DFT results

| Formula | Space group | Functional | Result |
|---|---|---|---|
| La2IrPt3Ga4 | C222 | r²SCAN | a 6.064 angstrom; unit-cell parameter b 6.070 angstrom; c 10.47 angstrom |
| CoPtNi3Al3 | Amm2 | r²SCAN | a 2.782 angstrom; unit-cell parameter b 8.231 angstrom; c 8.365 angstrom; mass density 8.861 g/cm^3; average nearest-neighbor distance ⟨dNN⟩ 2.458 angstrom; mean nearest-neighbour (NN) distance of cobalt for a coordination number of 14 2.677 angstrom |